Compound	Symmetry	Functional	Bulk modulus [GPa]
rhombohedral CaMgTe2	R-3m, no. 166	r²SCAN+rVV10	46